| Crystal | Case | Theory | Remark | Average high-frequency dielectric constant ε_∞ |
|---|---|---|---|---|
| (Ge, Ce)-codoped t-Hf0.5Zr0.5O2 (P42/nmc) with dopants on 3.12% and 3.12% of cation sites, respectively | stress-free, one quasi-random Hf15Zr15GeCeO64 cell | DFT (r2SCAN) | not checked against measurements | 4.94 |
| tetragonal (P42/nmc) Hf0.75Zr0.25O2 with Ca on 6.25% of the cation sites and compensating vacancies on 3.12% of the O sites | stress-free, one quasi-random Hf23Zr7Ca2O62 cell | DFT-LDA | not checked against measurements; the tetragonal cell is distorted, and is tetragonal only on average | 5.13 |
| layer-doped t-HfO2 (P42/nmc, La cation fraction 12.5%, adjacent cation planes parallel to the polar phase's ac plane filled in succession, charge compensated by vacancies on 3.12% of the O sublattice) | stress-free, Hf28La4O62 cell | r2SCAN+rVV10 | not checked against measurements; the tetragonal cell is distorted, and is tetragonal only on average | 4.71 |
| Ga,Sc-codoped t-Hf0.5Zr0.5O2 (P42/nmc) with 3.12% Ga and 3.12% Sc on the cation sublattice and 1.56% of O sites vacant for charge compensation | stress-free, one quasi-random Hf15Zr15GaScO63 cell | DFT (r2SCAN) | not checked against measurements; the tetragonal cell is distorted, and is tetragonal only on average | 4.84 |
| (Sr, Ta)-codoped t-HfO2 (P42/nmc) with dopants on 6.25% and 12.5% of cation sites, respectively | stress-free, one quasi-random Hf26Ta4Sr2O64 cell | r2SCAN+rVV10 | not checked against measurements; the tetragonal cell is distorted, and is tetragonal only on average | 4.84 |
| Al-V co-doped m-ZrO2 (P21/c), 3.12 cat% Al and 3.12 cat% V | stress-free, one quasi-random Zr30AlVO64 cell | hybrid DFT (HSE06) | not checked against measurements | 4.54 |
| Mg-Nb co-doped m-ZrO2 (P21/c), 6.25 cat% Mg and 12.5 cat% Nb | stress-free, one quasi-random Zr26Nb4Mg2O64 cell | DFT-LDA | not checked against measurements | 5.41 |
| Y-Mo co-doped m-HfO2 (P21/c), 12.5 cat% Y and 6.25 cat% Mo | stress-free, one quasi-random Hf26Y4Mo2O64 cell | hybrid DFT (HSE06) | not checked against measurements | 4.37 |
| P21/c monoclinic ZrO2 with cation-site V (3.12%) and anion-site N (1.56%) | stress-free, one quasi-random Zr31VO63N cell | DFT (r2SCAN) | not checked against measurements | 4.95 |
| Mg/Ta co-substituted Pca2₁ HfO2 (Mg on 3.12% of cation sites, Ta on 6.25% of cation sites) | stress-free, one quasi-random Hf29Ta2MgO64 cell | DFT-LDA | not checked against measurements | 5.19 |
| P21/c monoclinic Hf0.5Zr0.5O2 with cation-site Al (6.25%) and anion-site F (3.12%) | stress-free, one quasi-random Hf15Zr15Al2O62F2 cell | hybrid DFT (HSE06) | not checked against measurements | 4.26 |
| (Al, Mo)-codoped t-Hf0.5Zr0.5O2 (P42/nmc) with dopants on 12.5% and 6.25% of cation sites, respectively | stress-free, one quasi-random Hf13Zr13Al4Mo2O64 cell | hybrid DFT (HSE06) | not checked against measurements; the tetragonal cell is distorted, and is tetragonal only on average | 4.50 |
| Ba/Ta co-substituted Pca2₁ ZrO2 (Ba on 6.25% of cation sites, Ta on 12.5% of cation sites) | stress-free, one quasi-random Zr26Ta4Ba2O64 cell | hybrid DFT (HSE06) | not checked against measurements | 4.72 |
| Y,Si-codoped t-ZrO2 (P42/nmc) with 12.5% Y and 6.25% Si on the cation sublattice and 3.12% of O sites vacant for charge compensation | stress-free, one quasi-random Zr26Y4Si2O62 cell | r2SCAN+rVV10 | not checked against measurements; the tetragonal cell is distorted, and is tetragonal only on average | 4.79 |
| lanthanum and yttrium co-doped monoclinic HfO2 (P21/c) on 3.12% and 3.12% of cation sites respectively, with 1.56% of O sites vacant for charge compensation | stress-free, one quasi-random Hf30LaYO63 cell | DFT (PBEsol) | not checked against measurements | 4.91 |
| tetragonal (P42/nmc) HfO2 with Al on 12.5% of the cation sites and W on 6.25% of the cation sites | stress-free, one quasi-random Hf26Al4W2O64 cell | DFT-LDA | not checked against measurements; the tetragonal cell is distorted, and is tetragonal only on average | 5.10 |
| polar orthorhombic Hf0.5Zr0.5O2 (space group 29) with cation-site Na at 6.25% and compensating O vacancies on 4.69% of the O sublattice | stress-free, one quasi-random Hf15Zr15Na2O61 cell | DFT (r2SCAN) | not checked against measurements | 4.68 |
| Eu-doped monoclinic Hf0.5Zr0.5O2 (P21/c) with Eu on 12.5% of cation sites and charge-compensating vacancies on 3.12% of O sites | stress-free, one quasi-random Hf14Zr14Eu4O62 cell | DFT-LDA | not checked against measurements | 5.01 |
| Ga-doped tetragonal (P42/nmc) Hf0.25Zr0.75O2 with Ga on 12.5% of cation sites and compensating vacancies on 3.12% of O sites | stress-free, one quasi-random Zr21Hf7Ga4O62 cell | DFT (PBEsol) | not checked against measurements; the tetragonal cell is distorted, and is tetragonal only on average | 5.29 |
| Sr/Ta co-substituted Pca2₁ Hf0.5Zr0.5O2 (Sr on 6.25% of cation sites, Ta on 12.5% of cation sites) | stress-free, one quasi-random Hf13Zr13Ta4Sr2O64 cell | r2SCAN+rVV10 | not checked against measurements | 4.92 |
| Y-V co-doped m-Hf0.5Zr0.5O2 (P21/c), 9.38 cat% Y and 9.38 cat% V | stress-free, one quasi-random Hf13Zr13Y3V3O64 cell | DFT-LDA | not checked against measurements | 5.50 |
| polar orthorhombic (Pca21) Hf0.25Zr0.75O2 with Ti on 3.12% of the cation sites | stress-free, one quasi-random Zr24Hf7TiO64 cell | DFT (PBEsol) | not checked against measurements | 5.50 |
| Tm-doped tetragonal (P42/nmc) ZrO2 with Tm on 6.25% of cation sites and compensating vacancies on 1.56% of O sites | stress-free, one quasi-random Zr30Tm2O63 cell | DFT (r2SCAN) | not checked against measurements | 5.01 |
| Y-W co-doped m-HfO2 (P21/c), 12.5 cat% Y and 6.25 cat% W | stress-free, one quasi-random Hf26Y4W2O64 cell | r2SCAN+rVV10 | not checked against measurements | 4.67 |